[HSE06-D3(BJ)//r2SCAN+rVV10] dimer-reconstructed clean (100) surface of silicon, p(2×2) with buckled dimers, etch step (*Si)2(*SiI)SiI → the surface without it + SiI2(g) (SiI2 leaving, with its neighbour's I; once the site has reacted with 1 I2), 1.18 nm² cell (remark: r2SCAN+rVV10 missed its lab check on desorption; for the first to leave a perfect terrace): reaction energy including product desorption = 6.25 eV, E_des of the gaseous product = 3.11 eV
[ωB97M-V//r2SCAN+rVV10 with a CCSD(T) cluster correction] methylated a-SiO2 slab modeling SiOCH, bearing 2.8 Si-CH3 groups and 1.4 OH groups per nm², reaction O-H* + Ge2H6 → O-GeH3* + GeH4, 1.45 nm² cell (remark: not checked against measurements; one patch of a glass that a learned potential made; the slab may have a lower form): adsorbed-product state energy with respect to the isolated reactants = -0.50 eV, ΔE, separated reactants → separated products = -0.14 eV, by-product desorption energy = 0.37 eV
[optB88-vdW//rev-vdW-DF2] the reaction CH3NCH* + O* → CH3NC* + OH* on Mo(111) (remark: not checked against measurements): reaction energy E_rxn, non-interacting separate adsorbates = 0.22 eV
[RPBE//rev-vdW-DF2] Ta(NH2)Cl* → Ta(HCl)(NH)* on the N-terminated ε-TaN(10-11) surface (remark: this method puts whole depositions too far uphill): reaction energy E_rxn, non-interacting separate adsorbates = 2.56 eV